First-principles data

| crystal | symmetry | case | theory | remark | initial-state Si 2p core-level shift (CLS, binding-energy scale) from pristine bulk for one atom in the shell 3.5 Å from the defect center, higher in value of the shell's 2 site classes [eV] | initial-state chemical shift of the silicon 2p binding energy for one atom 3.9 Å from the centre of the defect, referenced to the perfect lattice [eV] | Si 2p ΔBE (initial state, defective minus perfect crystal, 2-atom average at 4.1 Å from the defect center) [eV] | Si 2p ΔBE (initial state, defective minus perfect crystal, 2-atom average at 4.5 Å from the defect center) [eV] |
|---|---|---|---|---|---|---|---|---|
| 4H-silicon carbide | P63mc | (As_Si + Ge_Si) complex, 4H, q = +1, Si site with 4 C at 1.88–1.89 Å and Si site with 4 C at 1.89–1.90 Å | r²SCAN | such values missed their lab check | 0.43 | 0.29 | 0.23 | 0.22 |